DFT results

YSc2Ga2N5 (Immm) | PBEsol | orientationally averaged effective hole mass (harmonic average): 0.398 m_0
ScGaInAlO<sub>6</sub> (Cm), [010] axis strained by +1.6%, remaining dimensions unchanged | PBEsol (remark: doubtful) | orientationally averaged effective hole mass (harmonic average): 1.984 m_0
BaCaHf<sub>2</sub>O<sub>6</sub> (Pm), lattice fixed to that of BaCaTi<sub>2</sub>O<sub>6</sub> | r²SCAN | orientationally averaged effective hole mass (harmonic average): 0.848 m_0
Cd3SeTe2 (Imm2), +1.5% biaxial strain in the (010) plane | r²SCAN | orientationally averaged effective hole mass (harmonic average): 0.221 m_0 | total energy per atom referenced to zero strain: 2.876 meV/atom | average in-plane stress (tensile positive): 1.039 GPa
AgCuBr<sub>2</sub> (P3m1) | GFN1-xTB (tight binding) (remark: doubtful) | orientationally averaged effective hole mass (harmonic average): 2.822 m_0
Pb<sub>2</sub>HfSnO<sub>6</sub> (P4/mmm) | PBE (remark: doubtful) | orientationally averaged effective hole mass (harmonic average): 1.671 m_0
Hf<sub>5</sub>S<sub>7</sub>Se<sub>3</sub> (P3m1) | r²SCAN+D3(BJ) | orientationally averaged effective hole mass (harmonic average): 0.276 m_0
24R-SiC (R3m), -0.75% strain applied along the [11-20] axis | PBE | orientationally averaged effective hole mass (harmonic average): 0.676 m_0 | total energy per atom referenced to zero strain: 0.904 meV/atom | longitudinal stress in uniaxial tension (+) or compression (−): -3.504 GPa [experiment: SiC (6H, P63mc): hole mass = 1 m_e (p-type, Hall measurements)]
In<sub>2</sub>GeSiO<sub>7</sub> (Cm), [100] axis strained by +1.5%, remaining dimensions unchanged | PBEsol (remark: doubtful) | orientationally averaged effective hole mass (harmonic average): 1.581 m_0
Si<sub>2</sub>As<sub>3</sub>PO<sub>14</sub> (P1) | revPBE+D3(BJ) | orientationally averaged effective hole mass (harmonic average): 2.464 m_0
SeBr4 (P212121) | PBE+D3(BJ) | orientationally averaged effective hole mass (harmonic average): 2.747 m_0
Sn3GeO8 (Cmmm), +1% uniaxial strain along [010] | PBE | orientationally averaged effective hole mass (harmonic average): 1.570 m_0
MgCd<sub>4</sub>ZnTe<sub>6</sub> (Cm), under biaxial strain of +1% in the (001) plane | GLLB-SC | orientationally averaged effective hole mass (harmonic average): 0.247 m_0
cristobalite-type BPO<sub>4</sub> | PBE (remark: doubtful) | orientationally averaged effective hole mass (harmonic average): 3.839 m_0
Mg2CdZn2S5 (Imm2) | r²SCAN | orientationally averaged effective hole mass (harmonic average): 0.675 m_0
GeSn2N4 (P21/m), +1% uniaxial strain along [001] | AM05 (remark: doubtful: the gap is so narrow that the bands may be inverted) | orientationally averaged effective hole mass (harmonic average): 3.768 m_0
Sc<sub>2</sub>TaVO<sub>8</sub> (I-4), under biaxial strain of -1.5% in the (001) plane | r²SCAN+rVV10 | orientationally averaged effective hole mass (harmonic average): 2.171 m_0 | total energy per atom referenced to zero strain: 6.624 meV/atom | average in-plane stress (tensile positive): -6.825 GPa
PbSrHf₂O₆ (No. 123), at the lattice parameters of BaSrHf₂O₆ | PBEsol (remark: doubtful) | orientationally averaged effective hole mass (harmonic average): 1.494 m_0
β-Sn3N4 (P63/m) | LDA (remark: doubtful: the gap is so narrow that the bands may be inverted) | orientationally averaged effective hole mass (harmonic average): 3.824 m_0
KNaMgF<sub>4</sub> (I4mm), under biaxial strain of -2.4% in the (001) plane | PBEsol (remark: doubtful) | orientationally averaged effective hole mass (harmonic average): 3.794 m_0
InGaAlP<sub>3</sub> (Cm), under biaxial strain of +0.75% in the (100) plane | r²SCAN | orientationally averaged effective hole mass (harmonic average): 0.255 m_0
HfWO<sub>5</sub> (Pmn2<sub>1</sub>), ε<sub>biax</sub> = +2% in the (100) plane, all other strains zero | PBE | orientationally averaged effective hole mass (harmonic average): 1.558 m_0 | total energy per atom referenced to zero strain: 11.92 meV/atom | average in-plane stress (tensile positive): 6.620 GPa
K<sub>2</sub>TaVO<sub>6</sub> (P4/mmm) | SCAN (remark: doubtful: the gap is so narrow that the bands may be inverted) | orientationally averaged effective hole mass (harmonic average): 1.697 m_0
PbCdSe<sub>2</sub> (R-3m), under biaxial strain of +3% in the (0001) plane | PBEsol (remark: doubtful: the gap is so narrow that the bands may be inverted) | orientationally averaged effective hole mass (harmonic average): 0.230 m_0
HfTiO<sub>4</sub> (P-4m2) | r²SCAN (remark: doubtful) | orientationally averaged effective hole mass (harmonic average): 1.227 m_0
Hf<sub>3</sub>SiO<sub>8</sub> (Pmm2) | PBEsol (remark: doubtful) | orientationally averaged effective hole mass (harmonic average): 1.303 m_0
Hf<sub>3</sub>ZrO<sub>8</sub> (I-42m), lattice fixed to that of Hf<sub>3</sub>TiO<sub>8</sub> | rVV10+U (remark: doubtful) | orientationally averaged effective hole mass (harmonic average): 1.262 m_0
paraelectric LiNbO3 (R-3c), at 10 GPa | PBE (remark: doubtful) | orientationally averaged effective hole mass (harmonic average): 0.828 m_0
ZrSiC<sub>2</sub> (P6<sub>3</sub>mc), -0.75% strain applied along the [0001] axis | r²SCAN | orientationally averaged effective hole mass (harmonic average): 0.741 m_0 | total energy per atom referenced to zero strain: 0.749 meV/atom | longitudinal stress in uniaxial tension (+) or compression (−): -2.394 GPa
Cs<sub>2</sub>SnBrClI<sub>4</sub> (I4mm), under biaxial strain of -1.5% in the (001) plane | MS2 (remark: doubtful) | orientationally averaged effective hole mass (harmonic average): 0.814 m_0
Ba<sub>2</sub>LaNbO<sub>6</sub> (C2/m), under biaxial strain of -1% in the (100) plane | PW91 (remark: doubtful) | orientationally averaged effective hole mass (harmonic average): 1.843 m_0
BaPbTi2O6 (P4/mmm) | mBJ (remark: doubtful) | orientationally averaged effective hole mass (harmonic average): 0.996 m_0